DFT results

PbMo6S8 (lead molybdenum sulfide) [#148], (10-11) facet by r2SCAN => r2SCAN molecular adsorption energy of CO2 -0.36 eV
CrB-type GaLa, (010) facet by r2SCAN => r2SCAN molecular adsorption energy of CO2 -2.49 eV
Sc-Ni-Ga compound ScNiGa5 [#123], (112) facet by r2SCAN => r2SCAN molecular adsorption energy of CO2 -0.29 eV
orthorhombic Ni2Si, (210) facet by r2SCAN => r2SCAN molecular adsorption energy of CO2 -0.13 eV
Zr-Ni-Sn compound ZrNi4Sn [#216], (100) facet by r2SCAN => r2SCAN molecular adsorption energy of CO2 -1.49 eV
KPb4Se5 (potassium lead selenide) [#12], (101) facet by r2SCAN => r2SCAN molecular adsorption energy of CO2 -0.24 eV